Computed values

Within AMSET without the carriers' screening of phonons (r²SCAN's bands fitted to HSE06's, with spin-orbit coupling), tetragonal germanium dioxide is found to have a fraction of hole scattering due to polar phonons in the pure crystal at 900 K of 100 %, an AMSET peak σS² along the most favorable axis divided by σS² along the least favorable axis at equal p-type doping and 900 K of 1.0, a p-type PF_max (AMSET, best axis, 900 K) of 2.4 μW/(cm K²), a hole conductivity σp from AMSET (10¹⁹ holes/cm³, 900 K) of 3 S/cm and an AMSET carrier mobility at a p-type doping level of 10¹⁹ cm⁻³ and T = 900 K of 2 cm² V⁻¹ s⁻¹.
LaPaS4 (space group R-3m) was studied in AMSET without the carriers' screening of phonons (r²SCAN's bands fitted to HSE06's, with spin-orbit coupling), where its fraction of hole scattering due to polar phonons in the pure crystal at 900 K equals 89 %, its AMSET peak σS² along the most favorable axis divided by σS² along the least favorable axis at equal p-type doping and 900 K equals 1.1, its p-type PF_max (AMSET, best axis, 900 K) equals 15.7 μW/(cm K²), its hole conductivity σp from AMSET (10¹⁹ holes/cm³, 900 K) equals 3 S/cm and its AMSET carrier mobility at a p-type doping level of 10¹⁹ cm⁻³ and T = 900 K equals 2 cm² V⁻¹ s⁻¹.
CuCd2AlTe4 (space group I-42m) was studied in AMSET without the carriers' screening of phonons (r²SCAN's bands fitted to HSE06's, with spin-orbit coupling), where its fraction of hole scattering due to polar phonons in the pure crystal at 900 K equals 94 %, its AMSET peak σS² along the most favorable axis divided by σS² along the least favorable axis at equal p-type doping and 900 K equals 1.1, its p-type PF_max (AMSET, best axis, 900 K) equals 18.9 μW/(cm K²), its hole conductivity σp from AMSET (10¹⁹ holes/cm³, 900 K) equals 26 S/cm and its AMSET carrier mobility at a p-type doping level of 10¹⁹ cm⁻³ and T = 900 K equals 16 cm² V⁻¹ s⁻¹.
Within AMSET without the carriers' screening of phonons (r²SCAN's bands fitted to HSE06's, with spin-orbit coupling), tetragonal Zn₂AsI (space group I4̄2d) is found to have a fraction of hole scattering due to polar phonons in the pure crystal at 900 K of 92 %, an AMSET peak σS² along the most favorable axis divided by σS² along the least favorable axis at equal p-type doping and 900 K of 1.1, a p-type PF_max (AMSET, best axis, 900 K) of 8.9 μW/(cm K²), a hole conductivity σp from AMSET (10¹⁹ holes/cm³, 900 K) of 6 S/cm and an AMSET carrier mobility at a p-type doping level of 10¹⁹ cm⁻³ and T = 900 K of 4 cm² V⁻¹ s⁻¹.
Within AMSET without the carriers' screening of phonons (r²SCAN's bands fitted to HSE06's, with spin-orbit coupling), hexagonal Ba₃SbBO₃ (space group P6₃/mmc) is found to have a fraction of hole scattering due to polar phonons in the pure crystal at 900 K of 96 %, an AMSET peak σS² along the most favorable axis divided by σS² along the least favorable axis at equal p-type doping and 900 K of 11.1, a p-type PF_max (AMSET, best axis, 900 K) of 7.6 μW/(cm K²), a hole conductivity σp from AMSET (10¹⁹ holes/cm³, 900 K) of 2 S/cm and an AMSET carrier mobility at a p-type doping level of 10¹⁹ cm⁻³ and T = 900 K of 1 cm² V⁻¹ s⁻¹.
triclinic BaP₈ (barium phosphide) (space group P1̄) was studied in AMSET without the carriers' screening of phonons (r²SCAN's bands fitted to HSE06's, with spin-orbit coupling), where its fraction of hole scattering due to polar phonons in the pure crystal at 900 K equals 94 %, its AMSET peak σS² along the most favorable axis divided by σS² along the least favorable axis at equal p-type doping and 900 K equals 5.1, its p-type PF_max (AMSET, best axis, 900 K) equals 15.5 μW/(cm K²), its hole conductivity σp from AMSET (10¹⁹ holes/cm³, 900 K) equals 12 S/cm and its AMSET carrier mobility at a p-type doping level of 10¹⁹ cm⁻³ and T = 900 K equals 7 cm² V⁻¹ s⁻¹.
Within AMSET without the carriers' screening of phonons (r²SCAN's bands fitted to HSE06's, with spin-orbit coupling), 3R-ZrCl2 (space group R3m) is found to have a fraction of hole scattering due to polar phonons in the pure crystal at 900 K of 84 %, an AMSET peak σS² along the most favorable axis divided by σS² along the least favorable axis at equal p-type doping and 900 K of 68.7, a p-type PF_max (AMSET, best axis, 900 K) of 75.7 μW/(cm K²), a hole conductivity σp from AMSET (10¹⁹ holes/cm³, 900 K) of 66 S/cm and an AMSET carrier mobility at a p-type doping level of 10¹⁹ cm⁻³ and T = 900 K of 41 cm² V⁻¹ s⁻¹.
monoclinic TiSrGeO₅ (space group P2₁/c) was studied in AMSET without the carriers' screening of phonons (r²SCAN's bands fitted to HSE06's, with spin-orbit coupling), where its fraction of hole scattering due to polar phonons in the pure crystal at 900 K equals 97 %, its AMSET peak σS² along the most favorable axis divided by σS² along the least favorable axis at equal p-type doping and 900 K equals 3.5, its p-type PF_max (AMSET, best axis, 900 K) equals 2.5 μW/(cm K²), its hole conductivity σp from AMSET (10¹⁹ holes/cm³, 900 K) equals 0.00 S/cm and its AMSET carrier mobility at a p-type doping level of 10¹⁹ cm⁻³ and T = 900 K equals 0.0 cm² V⁻¹ s⁻¹.